compound	system	functional	remark	log10 of the net turnover frequency in s⁻¹ at 150 °C, neglecting competing reactions	log10 of the net turnover frequency in s⁻¹ at 250 °C, neglecting competing reactions	log10 of the net turnover frequency in s⁻¹ at 350 °C, neglecting competing reactions
a-SiO$_2$ (4.1 OH/nm²)	reaction [CHO2]* + HfCl4 → Cl* + [CHO2]HfCl3 at a full inhibitor layer of HCOOH (bound by HCOOH + OH* → CHO2* + H2O; 4.1 per nm²), 1.45 nm² cell, gas at 10 Pa	transition-state theory on HSE06-D3(BJ)//r²SCAN+rVV10	not checked against measurements; from a constrained structure, not a true saddle; one patch of a glass that a learned potential made; the slab has a lower form; with estimated vibrations	-3.9	-2.1	-1.9
Ru(0001) (clean surface)	reaction [C2H3O2]* + AlMe3 → Me* + [C2H3O2]AlMe2* (AlMe3 = trimethylaluminium) at a full inhibitor layer of acetic acid (bound by AcOH → C2H3O2* + ½ H2; 7.6 per nm²), less one molecule per cell,, 1.57 nm² cell, gas at 10 Pa	transition-state theory on rev-vdW-DF2//r²SCAN+rVV10	not checked against measurements; a higher saddle may lie on the way; an unconfirmed saddle; with estimated vibrations	-4.2	-3.6	-3.2